Computed values

crystal, symmetry, case, functional, m_e* [m0]
Zn3SiO5, P4/nmm, -0.5% (001) biaxial strain, DFT (LDA), 0.28
MgGeO3, P4mm, at 1 GPa, PBE+D3(BJ), 0.24
Ga4NP3, P-4m2, -, DFT-r2SCAN, 0.14
Sn4SeS7, -, sheet, DFT-PBE, 0.37